Calculated properties

bare NiAl(110), Al atom (bonded to O and 2 C, and to Ni of the surface) of intact adsorbed AlMe2(OiPr), coverage 1.08 per nm² / PBEsol ΔSCF on r²SCAN+rVV10 geometries (remark: its lab check passed, but had no case like this) / Al 2p3/2 BE shift from the substrate signal: -0.02 eV
the aqueous equilibrium [Zn(H2O)6]²⁺ + NO3⁻ ⇌ [Zn(NO3)(H2O)5]⁺ + H2O, ligand, in any protonation state: nitrate / LC-ωPBE-D3(BJ)/SMD//B3LYP-D4 with no outer waters (remark: the same calculation in ωB97M-V/SMD missed its lab check; the method's mean absolute error on like measurements is 8.8 log units) / lg K for complex formation at 25 °C: -0.1
amorphous indium-zinc oxide (1:1 In:Zn), Zn atom (bonded to 4 O; 3.69 Å from the defect) at an O vacancy (charge 0; the missing O was bonded to 2 In and 3 Zn; nearest metals Zn at 1.7 Å, In at 2.0 Å, Zn at 2.2 Å, Zn at 2.6 Å and In at 2.6 Å) / r²SCAN (remark: not checked against measurements; a learned potential made the glass; with the core hole its sign may differ) / initial-state zinc 1s core-electron binding energy minus its mean value in the film without defects: -0.14 eV / initial-state zinc 1s core-electron binding energy minus that of the same atom without the defect: -0.04 eV
a-SiBCN containing 8 at.% H (Si<sub>28</sub>B<sub>24</sub>N<sub>54</sub>C<sub>8</sub>H<sub>10</sub> cell), reaction B-N + H2O → B-OH + H-N of one molecule with one B-N bond, one 1.45 Å bond, chosen for its low-lying saddle point, between the attacked B (bonded to 3 N) and the leaving N (bonded to 1 H and 2 B, at 104° and 118° to the bond) / PBE0-D3(BJ) on r²SCAN+rVV10 geometries (remark: barely checked against measurements; the glass is a bond-switching model; other bonds change too; this glass's gap and easiest reactions may be those of defects; probably about 0.2 eV too low, to judge by coupled cluster on molecules; includes the molecule's move from another atom, where it may react more easily; the attacked bond doesn't fully break) / ΔE‡ relative to the molecule's lowest minimum beside the bond: 0.95 eV
α-quartz SiO<sub>2</sub> in #154, Be-on-Si substitution (BeSi) / r²SCAN (remark: the spin is unsure; this charge state isn't settled) / Be site-projected magnetic moment inside the PAW augmentation sphere, defect charge 0: -0.03 Bohr magnetons
YNi<sub>2</sub>Ge<sub>2</sub> in #139 / r²SCAN + SOC (remark: not checked against measurements) / Sharvin conductance per unit area through the (001) plane: 0.707 ×10¹⁵ S/m² / Sharvin conductance per unit area through the (100) plane: 0.618 ×10¹⁵ S/m² / Sharvin conductance per unit area through the (110) plane: 0.601 ×10¹⁵ S/m² / Sharvin conductance per unit area through the (101) plane: 0.661 ×10¹⁵ S/m² / Sharvin conductance per unit area through the (111) plane: 0.627 ×10¹⁵ S/m² / ⟨G/A⟩ in the ballistic limit, averaged over all plane normals: 0.667 ×10¹⁵ S/m²
wurtzite-type AlN doped with silicon on 2.08% of the cation sites and carbon on 2.08% of the anion sites, unstressed, disorder represented by a single Al<sub>47</sub>SiCN<sub>47</sub> quasirandom cell / r²SCAN / c-axis longitudinal acoustic velocity with piezoelectric stiffening: 11.21 km s⁻¹
a free-standing (001) film of 5 cation layers cut from non-polar orthorhombic (Pbcn) HfO2, indexed on a 4.9 × 5.7 × 5.2 Å cell, bare / one-shot HSE06 on r²SCAN+rVV10 orbitals and geometries (remark: not checked against measurements) / γ<sub>surf</sub> (mean of both faces): 1.66 J m⁻² / total energy relative to the bulk m-phase (P21/c): 644.9 meV per cation / parent bulk phase energy with the monoclinic (P21/c) bulk set to zero: 65.4 meV per cation
P in place of one W atom 4.6 Å below the W(100) surface / r²SCAN+rVV10 on rescaled rev-vdW-DF2 geometries (remark: the same calculation in rev-vdW-DF2 missed its lab check on pure metals) / substitutional incorporation energy (P source: gaseous PH<sub>3</sub> minus 3/2 H<sub>2</sub>, W sink: crystalline W): 1.82 eV
reaction H<sub>2</sub>O + [SiH<sub>2</sub>(BH<sub>3</sub>)(SiH<sub>2</sub>OH)]⁻ → SiH<sub>2</sub>(OH)<sub>2</sub> + [SiH<sub>3</sub>(BH<sub>3</sub>)]⁻ in aqueous solution, non-ionized species at 1 mol·L⁻¹ in pure water, solvent not modeled explicitly / ωB97M-V/C-PCM//B3LYP-D4 (remark: checked against only a few measurements) / reaction Gibbs energy Δ<sub>r</sub>G at 25 °C: -118.2 kJ/mol
gas-phase reaction GaF3(NHMe2) → GaF3 + HNMe2 / a collision-limit estimate on CCSD(T)//PBE0-D3(BJ) (remark: not checked against measurements) / log10 of an upper bound on the high-pressure rate constant in s⁻¹ at 200 °C: -2.1 / log10 of an upper bound on the high-pressure rate constant in s⁻¹ at 300 °C: 1.4 / log10 of an upper bound on the high-pressure rate constant in s⁻¹ at 400 °C: 3.9
hydrogen interstitial close to the amorphous HfO<sub>2</sub>/amorphous InGa<sub>3</sub>Zn<sub>2</sub>O<sub>8</sub> interface, site in a-InGa<sub>3</sub>Zn<sub>2</sub>O<sub>8</sub> at 1.4 Å from interface no. 1, bound to 1 O in the +1 state and to 1 In plus 1 Zn in the -1 state / HISS (remark: one site in one model; a metastable level in HSE06; includes a wider rearrangement of the stack; the same calculation in HSE06 missed its lab check) / thermodynamic charge-state transition energy (0/-1) measured from the valence band top of amorphous InGa<sub>3</sub>Zn<sub>2</sub>O<sub>8</sub>: 2.23 eV
amorphous InGaZnO4, In atom (bonded to 6 O; 3.35 Å from the defect) at an O vacancy holding one H (charge -1; as H on metal; the missing O was bonded to 2 In, 1 Ga and 1 Zn; nearest metals Zn at 1.6 Å, Ga at 2.2 Å, In at 2.4 Å, Ga at 3.1 Å and In at 3.3 Å) / HSE06 on r²SCAN geometries (remark: such values missed their lab check, which had only other elements; a learned potential made the glass; metals trap two of the electrons, and in HSE06 such forms are almost never as stable as charge +1) / ¹¹⁵In quadrupolar coupling constant C_Q: -247 MHz
beta-Si<sub>3</sub>N<sub>4</sub> in #176, C-on-Si substitution (CSi), charge 0, atom: N with 3 Si at 1.72 to 1.73 Å, 3.2 Å from the defect / HSE06 ΔSCF on r²SCAN geometries (remark: such values missed their lab check) / N 1s BE shift referenced to the same crystallographic site in the pristine host: -0.13 eV / N 1s core-level binding energy shift relative to the average over N sites in the perfect crystal: -0.03 eV
isolated N⁰–Na⁰ atom pair, ΔE = E<sub>pair</sub> − ΣE_atom, lowest electronic state identified / scalar-relativistic CCSD(T) (remark: not checked against measurements) / E<sub>int</sub> at R = 0.7 Å: 73.03 eV / E<sub>int</sub> at R = 0.8 Å: 45.26 eV / E<sub>int</sub> at R = 0.9 Å: 29.59 eV / E<sub>int</sub> at R = 1 Å: 20.16 eV / E<sub>int</sub> at R = 1.1 Å: 14.03 eV / E<sub>int</sub> at R = 1.2 Å: 9.798 eV
gas-phase reaction e + VF → F⁺ + V + 2e / B2GP-PLYP-D3(BJ)//ωB97X-D3(BJ) (remark: not checked against measurements; a ground state's spin is unsure) / thermodynamic threshold energy at 0 K: 22.84 eV
a C dangling bond (backed by three Si) near the interface of SiO2 on the polar faces of 4H-SiC, 0.8 Å into the 4H-SiC from interface 2, the C face, (000-1), of 4H-SiC against SiO2, total charge -1, reaction: C-H + H in a bond of the channel → bare C + H2 / HISS + transition-state theory with a kT/h prefactor (remark: one path at one site in one model; the bonds that change differ from those named; an end point may not be fully relaxed; more than one step, with one saddle converged; the reactants have a lower arrangement; the same calculation in HSE06 missed its lab check) / log10 of the zero-point-energy-corrected forward reaction frequency in Hz (s⁻¹) at 125 °C: 3.8 / log10 of the zero-point-energy-corrected forward reaction frequency in Hz (s⁻¹) at 400 °C: 7.8
amorphous 1:1:2 indium-gallium-zinc oxide, O atom (bonded to 2 In and 2 Zn; 3.76 Å from the defect) at interstitial H (charge +1; as a hydroxyl; nearest metals Ga at 2.4 Å, Zn at 2.5 Å, Zn at 2.6 Å, Zn at 2.8 Å and Ga at 2.9 Å) / r²SCAN (remark: not checked against measurements; a learned potential made the glass; without the cell's charged background, about 0.2 eV higher per unit of positive charge; with the core hole its sign may differ) / initial-state oxygen 1s core-electron binding energy minus its mean value in the film without defects: -0.06 eV / initial-state oxygen 1s core-electron binding energy minus that of the same atom without the defect: 0.03 eV
solid Zr(C7H7)(C5H4Me) (C7H7 has SMILES C1=CC=C[CH-]C=C1), crystal of discrete molecules packed in P21/c, 4 f.u. in the primitive cell / PBE0-D4//rev-vdW-DF2 (remark: the same calculation in rev-vdW-DF2 missed its lab check on differences between like compounds) / static sublimation energy without vibrational contributions: 91.2 kJ/mol / Δ<sub>sub</sub>H at 298 K: 85.5 kJ/mol / change in D4 dispersion energy on sublimation (static, gas minus crystal): 91.4 kJ/mol
IrH(PF<sub>3</sub>)<sub>2</sub> on the mixed aluminum/iridium-terminated IrAl (110) surface / rev-vdW-DF2 (remark: this method missed its lab check) / formation energy ΔE<sub>f</sub> with respect to solid iridium and gaseous HF, PH<sub>3</sub> and H<sub>2</sub>: -5.50 eV
amorphous Al<sub>2</sub>O<sub>3</sub> with 7.2 OH/nm², reaction SiMe(NMe2)3 → SiMe(NMe2)2* + NMe2* (SiMe(NMe2)3 = tris(dimethylamino)(methyl)silane), 1.11 nm² supercell, gas pressure 10 Pa / transition-state theory on ωB97M-V//r²SCAN+rVV10 (remark: r2SCAN+rVV10 missed its lab check on sticking probabilities; a lower path may exist; one patch of a glass that a learned potential made; the slab has a lower form; with estimated vibrations) / log10(k/s⁻¹) from the adsorbed state at 250 °C: -5.6
the reaction HI* → H* + I* on Co/Si-terminated CoSi(100) / harmonic transition-state theory on r²SCAN+rVV10//rev-vdW-DF2 (remark: the same calculation in rev-vdW-DF2 missed its lab check on barriers; the saddle is mainly another motion than the bond's breaking; the slab's lower magnetic state isn't used) / 200 °C forward rate constant, log10(k/s⁻¹): 11.4 / 300 °C forward rate constant, log10(k/s⁻¹): 11.5 / 400 °C forward rate constant, log10(k/s⁻¹): 11.6 / log₁₀(k_−1/s⁻¹), reverse step, per site with θ = 1 for each reacting adsorbate, T = 300 °C: 2.3 / base-10 logarithm of the reactive sticking coefficient at 300 °C: 0.0
Hf in #194, Cu diffusing interstitially / r²SCAN (remark: this method missed its lab check; a lower path may be missing) / highest saddle-point energy relative to the substitutional solute: 1.94 eV
B-doped wurtzite Al<sub>0.75</sub>Sc<sub>0.25</sub>N with B on 8.33% of cation sites, (0001) film, 0% epitaxial strain, one Al<sub>32</sub>Sc<sub>12</sub>B<sub>4</sub>N<sub>48</sub> SQS supercell / r²SCAN (remark: not checked against measurements) / κ<sub>⊥</sub> (static, perpendicular to c, fixed strain): 9.72 / low-frequency dielectric constant for E ∥ c, clamped cell: 12.16
hexagonal BN, H interstitial (H<sub>i</sub>), at the measured lattice, charge -1, atom: B with 1 H at 1.21 Å and 3 N at 1.54 Å, 1.2 Å from the defect / HSE06 ΔSCF on r²SCAN geometries (remark: such values missed their lab check, which had only other elements) / ΔBE(B 1s) vs. defect-free bulk: -2.80 eV
Si<sub>4</sub>O<sub>5</sub>N<sub>2</sub> (amorphous), one Ne atom, passing through a ring of 7 Si, 3 N and 4 O at one periodic cell's bottleneck, centred 2.17 Å from the nearest atom of the undisturbed structure, closest contact 2.34 Å between Ne of the gas and O of the glass / r²SCAN+rVV10 (remark: a learned potential made the glass; the top is approximate, as no saddle converged) / hop length d over the migration barrier: 3.7 Å / max net atomic shift over the hop (glass atoms only): 0.4 Å / ΔE‡ for that one hop from the shallower to the deeper site (coarser settings): 0.03 eV / diffusion barrier of that individual hop from its more stable site, with coarser settings: 0.81 eV
vapor-phase conversion of AlCl3 to Al(N(CH3)2)Cl2 by ligand exchange with SiH3N(CH3)2 (byproduct SiH3Cl) / PW6B95-D3(BJ)//ωB97X-D3(BJ) (remark: not checked against measurements) / ΔH of reaction at 298 K: 9.5 kJ/mol
reaction Ni(tmeda)* → Ni* + tmeda* on Ni/Si-terminated NiSi(111), tmeda: tetramethylethylenediamine / optB88-vdW//rev-vdW-DF2 (remark: this method puts whole depositions too far uphill) / reaction energy for separately adsorbed reactants and products: 0.45 eV
amorphous 1:3:6 indium-gallium-zinc oxide, O atom (bonded to 2 Ga and 2 Zn; 2.79 Å from the defect) at interstitial H (charge +1; as a hydroxyl; nearest metals Ga at 2.3 Å, Zn at 2.5 Å, In at 2.6 Å, In at 2.9 Å and Ga at 2.9 Å) / HSE06 on r²SCAN geometries (remark: such values missed their lab check; a learned potential made the glass) / ¹⁷O quadrupolar coupling constant C_Q: 3.10 MHz
Σ37 (743)[-111] symmetric tilt grain boundary in fcc Rh / LAK + Landauer transport (remark: the same calculation in r2SCAN missed its lab check) / RA: 0.394 fΩ m² / electron reflection coefficient R (mean): 47.9 % / G/A (Landauer): 1.215 ×10¹⁵ S/m²
Co(PF3)3 adsorbed on Si-terminated CoSi2(111) / rev-vdW-DF2 (remark: this method missed its lab check) / formation energy ΔE<sub>f</sub> with respect to solid cobalt and gaseous HF, PH<sub>3</sub> and H<sub>2</sub>: -6.87 eV
initially clean monoclinic ZrO<sub>2</sub>(-111) with 5.3 O per nm² each replaced by 2 Cl, cell area 1.33 nm² / rev-vdW-DF2//r²SCAN+rVV10 (remark: a rebuilt layer, which a real surface needn't reach) / shift of the vacuum level from the unmodified surface, relative to the potential deep in the slab: 2.12 eV